- vacuum-separated ZrO$_2$ (010) slab containing 6 cation planes and constructed from the non-centrosymmetric orthorhombic structure (space group Pca2_1), polar axis c, 2×1 cell, bare, doped with 2 N for O and 1 O vacancy per 54 Å² cell, dopants in the second cation layer: r2SCAN+rVV10 (remark: not checked against measurements; the doped film is only metastable) mean cation CN of N 4, average nearest-neighbor bond length of N 2.155 Å, average q$_{Bader}$(N) -1.71 e, nearest oxygen vacancy–nitrogen distance 2.95 Å, d$_{min}$(N–N) 3.17 Å, shortest distance from O vacancy to N 4.53 Å